Computed values

AlN, scandium–hydrogen complex (Sc(Al)–H(i)), charge 0, spin 1/2, about Cs symmetry, nucleus: H with 2 Al at 2.01 Å, 1 Sc at 2.03 Å and 3 N at 2.09 to 2.15 Å, part of the defect and with the most spin by PBEsol on HSE06 geometries (remark: this charge is never the stable one) => A_iso(¹H) 922 MHz, ¹H anisotropic hyperfine constant b (A∥ = a + 2b) 2.03 MHz, Voronoi spin population of the atom 0.462 electrons